Calculated properties

## GeSSe, nanosheet, in-plane strain: +3%, biaxial
LDA results
remark: doubtful
ionization potential (IP): 6.40 eV

## MgIn3 in Pm-3m
CHGNet 0.3.0 (machine-learned potential) results
B_0: 26 GPa